Simulation summary

Si, substitutional B complexed with substitutional In (B$_{Si}$–In$_{Si}$), charge -1, spin 1/2, about C3v symmetry, nucleus: Si with 3 Si at 2.32 to 2.35 Å and 1 In at 2.56 Å, 4.19 Å from the atom with the most spin, mean of 3 alike | r2SCAN on HSE06 geometries (remark: the isotropic part lacks core polarization) | ²⁹Si a$_{iso}$ -4.39 MHz | axial component b of the ²⁹Si hyperfine tensor (A∥ = a + 2b) -2.88 MHz